## cleavage of the Si–O bond in Si(OH)₃-OH by aqueous HF, no further explicit waters, etchant at 1 mol/L, associative path
PBE0-D3(BJ)/SMD//B3LYP-D4 results
remark: this method missed its lab check
ΔG‡(25 °C, largest rise from reactants or any earlier minimum): 96.3 kJ/mol
log10 k (Eyring, per bond, k in s⁻¹, 25 °C, 1 M etchant): -4.1

## the aqueous cleavage of the Si-N bond of Si(NHSiH3)3-NH2 (a cluster model of silicon nitride) by water (helped by HF), 3 further explicit waters, etchant at 1 mol/L, associative path
ωB97M-V/SMD//B3LYP-D4 results
remark: this method missed its lab check; ωB97M-V's Si-N barriers are far below those from measured etch rates
Gibbs free energy of activation ΔG‡ at 25 °C for the greatest climb from the reactants or any previously reached minimum (whether or not on the path): 81.8 kJ/mol
log10 k (Eyring, per bond, k in s⁻¹, 25 °C, 1 M etchant): -1.5
per-bond log_10(k_TST/L mol⁻¹ s⁻¹) at 25 °C in the dilute limit: 6.0

## Si–Si bond scission by OH⁻ in water for the silicon model cluster Si(SiH₃)₂(OH)–SiH₃, 3 further explicit waters, etchant at 1 mol/L, associative path
DLPNO-CCSD(T)/CBS//B3LYP-D4 plus ωB97M-V/SMD solvation results
remark: this method missed its lab check
ΔG‡(25 °C, largest rise from reactants or any earlier minimum): 61.8 kJ/mol
log10 k (Eyring, per bond, k in s⁻¹, 25 °C, 1 M etchant): 2.0

## the aqueous oxidation of the Si-Ge bond of Si(OSiH3)2(GeH3)-GeH3 (a cluster model of SiGe under its native oxide) by peracetic acid, 3 further explicit waters, etchant at 1 mol/L, multistep oxidation
LC-ωPBE-D3(BJ)/SMD//B3LYP-D4 results
remark: this method missed its lab check; ωB97M-V's barriers for Ge and SiGe are far above those from measured etch rates
ΔG‡(25 °C, largest rise from reactants or any earlier minimum): 94.4 kJ/mol
log10 k (Eyring, per bond, k in s⁻¹, 25 °C, 1 M etchant): -3.8

## aqueous cleavage of the Si-O bond of Si(CH2NH2)(OH)2-OSiH3 (a cluster model of a low-k film or a silane's monolayer) by HF with H3O⁺, 3 further explicit waters, etchant at 1 mol/L, its parts already together, associative path
r2SCAN-D4/SMD//B3LYP-D4 results
remark: this method missed its lab check
ΔG‡(25 °C, largest rise from reactants or any earlier minimum): 25.3 kJ/mol
decadic logarithm of the Eyring–Polanyi rate per bond in s⁻¹ at 25 °C with the pre-formed etchant complex at 1 mol dm⁻³: 8.4

## Si-Si bond cleavage in Si(OH)₃-SiH₃ (a cluster model of silicon) by HF in aqueous solution, 1 further explicit water, etchant at 1 mol/L, associative path
r2SCAN-D4/SMD//B3LYP-D4 results
remark: this method missed its lab check
ΔG‡(25 °C, largest rise from reactants or any earlier minimum): 92.1 kJ/mol
log10 k (Eyring, per bond, k in s⁻¹, 25 °C, 1 M etchant): -3.3

## the aqueous cleavage of the Si-N bond of Si(OH)3-NH2 (a cluster model of silicon nitride) by F⁻, 3 further explicit waters, etchant at 1 mol/L, an alternative to the lowest path found, associative path
DLPNO-CCSD(T)/CBS//B3LYP-D4 plus ωB97M-V/SMD solvation results
remark: this method missed its lab check; ωB97M-V's Si-N barriers are far below those from measured etch rates
ΔG‡(25 °C, largest rise from reactants or any earlier minimum): 67.7 kJ/mol

## wet-etch step in which HF in water breaks the Ge-Te bond of the GeTe cluster model GeH₂(OH)-TeGeH₃, 3 further explicit waters, etchant at 1 mol/L, associative path
r2SCAN-D4/SMD//B3LYP-D4 results
remark: this method missed its lab check
ΔG‡(25 °C, largest rise from reactants or any earlier minimum): 61.8 kJ/mol
log10 k (Eyring, per bond, k in s⁻¹, 25 °C, 1 M etchant): 2.0

## scission of the Si–Si bond in the Si native oxide model cluster SiH(OSiH₃)(SiH₃)-SiH₃ by aqueous HF₂⁻, 3 further explicit waters, etchant at 1 mol/L, associative path
ωB97M-V/C-PCM//B3LYP-D4 results
remark: this method missed its lab check; rough, as its top isn't a saddle
ΔG‡(25 °C, largest rise from reactants or any earlier minimum): 83.9 kJ/mol
log10 k (Eyring, per bond, k in s⁻¹, 25 °C, 1 M etchant): -1.9

## aqueous-phase oxidation of Ge(SiH₃)(OH)₂-SiH₃ (a cluster representing SiGe) at the Ge-Si bond by the HO₂⁻ ion, 6 further explicit waters, etchant at 1 mol/L, multistep oxidation
ωB97M-V/C-PCM//B3LYP-D4 results
remark: this method missed its lab check; ωB97M-V's barriers for Ge and SiGe are far above those from measured etch rates
ΔG‡(25 °C, largest rise from reactants or any earlier minimum): 10.3 kJ/mol
log10 k (Eyring, per bond, k in s⁻¹, 25 °C, 1 M etchant): 11.0

## oxidation of the Si–H bond in the SiGe cluster model Si(GeH₃)(SiH₃)(OH)–H by H₂O₂ in aqueous solution, 3 further explicit waters, etchant at 1 mol/L, multistep oxidation
ωB97M-V/SMD//B3LYP-D4 results
remark: this method missed its lab check
ΔG‡(25 °C, largest rise from reactants or any earlier minimum): 126.7 kJ/mol
log10 k (Eyring, per bond, k in s⁻¹, 25 °C, 1 M etchant): -9.4
per-bond log_10(k_TST/L mol⁻¹ s⁻¹) at 25 °C in the dilute limit: -9.4

## the aqueous cleavage of the Si-O bond of Si(C3H7)(OH)2-OSiH3 (a cluster model of a low-k film or a silane's monolayer) by water (helped by H3PO4), 3 further explicit waters, etchant at 1 mol/L, associative path
r2SCAN-D4/SMD//B3LYP-D4 results
remark: this method missed its lab check
ΔG‡(25 °C, largest rise from reactants or any earlier minimum): 86.5 kJ/mol
log10 k (Eyring, per bond, k in s⁻¹, 25 °C, 1 M etchant): -2.4

## aqueous-phase H₃O⁺-promoted hydrolysis of the Si–O linkage in a Si(NH₂)₃-OSiH₃ cluster representing silicon oxynitride, 3 further explicit waters, etchant at 1 mol/L, associative path
ωB97M-V/SMD//B3LYP-D4 results
remark: this method missed its lab check; probably overstates the barrier, as another protonated group would leave first
ΔG‡(25 °C, largest rise from reactants or any earlier minimum): 103.5 kJ/mol
log10 k (Eyring, per bond, k in s⁻¹, 25 °C, 1 M etchant): -5.3

## aqueous oxidation of the Si-Si bond of SiH2(OH)-Si(SiH3)(GeH3)2 (a cluster model of SiGe) by HO2⁻, 3 further explicit waters, etchant at 1 mol/L, multistep oxidation
ωB97M-V/C-PCM//B3LYP-D4 results
remark: this method missed its lab check
ΔG‡(25 °C, largest rise from reactants or any earlier minimum): 25.1 kJ/mol
log10 k (Eyring, per bond, k in s⁻¹, 25 °C, 1 M etchant): 8.4

## the aqueous cleavage of the Si-O bond of Si(OH)F2-OSiH3 (a cluster model of SiO2) by acetic acid, 3 further explicit waters, etchant at 1 mol/L, an alternative to the lowest path found, associative path
LC-ωPBE-D3(BJ)/SMD//B3LYP-D4 results
remark: this method missed its lab check
ΔG‡(25 °C, largest rise from reactants or any earlier minimum): 78.2 kJ/mol

## aqueous Si-O bond rupture in the Si(OSiH₃)₂(NH₂)-OSiH₃ cluster model of Si oxynitride with HF₂⁻ as the etching species, 3 further explicit waters, etchant at 1 mol/L, associative path
LC-ωPBE-D3(BJ)/SMD//B3LYP-D4 results
remark: this method missed its lab check; probably overstates the barrier, as another protonated group would leave first
ΔG‡(25 °C, largest rise from reactants or any earlier minimum): 75.5 kJ/mol
log10 k (Eyring, per bond, k in s⁻¹, 25 °C, 1 M etchant): -0.4

## aqueous-phase silicon–germanium bond oxidation of Si(OSiH₃)(GeH₃)₂-GeH₃ (a model cluster for SiGe covered by its native oxide) with H₂O₂ as the oxidant, 3 further explicit waters, etchant at 1 mol/L, multistep oxidation
r2SCAN-D4/SMD//B3LYP-D4 results
remark: this method missed its lab check; ωB97M-V's barriers for Ge and SiGe are far above those from measured etch rates
ΔG‡(25 °C, largest rise from reactants or any earlier minimum): 71.4 kJ/mol
log10 k (Eyring, per bond, k in s⁻¹, 25 °C, 1 M etchant): 0.3

## aqueous-phase Si–O bond scission by H2O, assisted by H₃PO₄, in the Si(OH)₃–OB(OH)₂ cluster model of borosilicate glass, 3 further explicit waters, etchant at 1 mol/L, an alternative to the lowest path found, associative path
r2SCAN-D4/SMD//B3LYP-D4 results
remark: this method missed its lab check
ΔG‡(25 °C, largest rise from reactants or any earlier minimum): 62.3 kJ/mol

## aqueous cleavage of the As-O bond of As(OH)2-OAs(OH)2 (a cluster model of the native oxide of a III-V compound of As) by water, 3 further explicit waters, in pure water, associative path
r2SCAN-D4/SMD//B3LYP-D4 results
remark: this method missed its lab check
ΔG‡(25 °C, largest rise from reactants or any earlier minimum): 70.7 kJ/mol
log10 of the pseudo-first-order Eyring rate constant per bond in s⁻¹ at 25 °C in pure water: 0.4

## aqueous oxidation of the Ge-H bond of GeH(GeH3)2-H (a cluster model of germanium) by peracetic acid with HF, 3 further explicit waters, etchant at 1 mol/L, its parts already together, one-step oxidation
LC-ωPBE-D3(BJ)/SMD//B3LYP-D4 results
remark: this method missed its lab check; B3LYP-D4 and ωB97M-V disagree, so the saddle may be misplaced; ωB97M-V's barriers for Ge and SiGe are far above those from measured etch rates
ΔG‡(25 °C, largest rise from reactants or any earlier minimum): 139.0 kJ/mol
decadic logarithm of the Eyring–Polanyi rate per bond in s⁻¹ at 25 °C with the pre-formed etchant complex at 1 mol dm⁻³: -11.6

## aqueous oxidation of the Si-Si bond of SiH2(OH)-SiH2CH3 (a cluster model of carbon-doped silicon) by HO2⁻, 3 further explicit waters, etchant at 1 mol/L, multistep oxidation
DLPNO-CCSD(T)/CBS//B3LYP-D4 plus ωB97M-V/SMD solvation results
remark: this method missed its lab check
ΔG‡(25 °C, largest rise from reactants or any earlier minimum): 32.7 kJ/mol
log10 k (Eyring, per bond, k in s⁻¹, 25 °C, 1 M etchant): 7.1

## aqueous oxidation of the Si-H bond of Si(OSiH3)3-H (a cluster model of silicon's native oxide) by H2O2 with H3O⁺, 3 further explicit waters, etchant at 1 mol/L, its parts already together, an alternative to the lowest path found, one-step oxidation
PBE0-D3(BJ)/SMD//B3LYP-D4 results
remark: this method missed its lab check
ΔG‡(25 °C, largest rise from reactants or any earlier minimum): 120.4 kJ/mol

## the aqueous oxidation of the Ge-H bond of GeH(GeH3)F-H (a cluster model of germanium) by peracetic acid, 3 further explicit waters, etchant at 1 mol/L, an alternative to the lowest path found, one-step oxidation
r2SCAN-D4/SMD//B3LYP-D4 results
remark: this method missed its lab check; ωB97M-V's barriers for Ge and SiGe are far above those from measured etch rates
ΔG‡(25 °C, largest rise from reactants or any earlier minimum): 70.0 kJ/mol

## the aqueous cleavage of the Si-N bond of SiF-NH at a corner of the cage Si4(NH)6, whose other corners bear H (a cluster model of silicon nitride) by HF, 3 further explicit waters, etchant at 1 mol/L, an alternative to the lowest path found, associative path
r2SCAN-D4/SMD//B3LYP-D4 results
remark: this method missed its lab check; ωB97M-V's Si-N barriers are far below those from measured etch rates
ΔG‡(25 °C, largest rise from reactants or any earlier minimum): 40.1 kJ/mol